DFT results

At the hybrid DFT (HSE06) level, TmBiTe₃ in R3m, No. 160 (remark: 4f levels left out) shows a calculated band gap Eg of 1.43 eV.
According to hybrid DFT (HSE06), Zr₃WN₆ in Iba2, No. 45 has a calculated band gap Eg of 2.43 eV.
At the r2SCANh level, SrCu₂SiSe₄ in I222, No. 23 shows a calculated band gap Eg of 1.32 eV.
At the DD-r2SCANH with spin-orbit coupling level, Zn₄O₃S in I-42m, No. 121 shows a calculated band gap Eg of 2.96 eV.